Pd3Te (palladium telluride), (110) slab, thickness ~14 Å, Pt replacing the outermost Pd atoms by HSEsol -> calculated E_gap 0.00 eV
W3CoNiAl3 in P-62c by DFT (r2SCAN) -> calculated E_gap 0.00 eV
Sc5SbSe5 in C2/m, (100) slab, 5.8 Å thick film by hybrid DFT (HSE06) -> calculated E_gap 0.51 eV
Li4GeO4 (lithium orthogermanate) in Cmcm by hybrid DFT (HSE06) -> calculated E_gap 6.13 eV